tetragonal Zn3Ge2 in P4/mbm, no. 127 (under 4 GPa) was studied in GGA-PBE, where its volumetric change equals -6.027 %.
Within GGA-PBEsol, tetragonal WMoIrO9 in P4mm, no. 99 (under 12 GPa) is found to have a volumetric change of -4.651 %.
hexagonal La2SnN2S2 in P-6m2, no. 187 (under 3 GPa) was studied in r²SCAN, where its volumetric change equals -3.036 %.
trigonal SnGe2SiO8 in P3, no. 143 (under 5 GPa) was studied in GGA-PBE, where its volumetric change equals -10.54 %.
WGeSi in I4mm (at 6 GPa) was studied in r²SCAN, where its volumetric change equals -2.661 %.
Sc3In2N5 in R-3m (at 4 GPa) was studied in GGA-PBEsol, where its volumetric change equals -1.904 %.
Within GGA-PBE, hexagonal ScFe5 in P6/mmm, no. 191 (under 6 GPa) is found to have a volumetric change of -3.853 %.
Within GGA-PBE, rhombohedral Li2ZrMoO6 in R3, no. 146 (under 2.5 GPa) is found to have a volumetric change of -2.373 %.